DFT (PBEsol) run on Nb₄CN (I4̄m2, no. 119) (remark: doubtful) finished: resistivity ρ at 300 K = 97.3 uOhm cm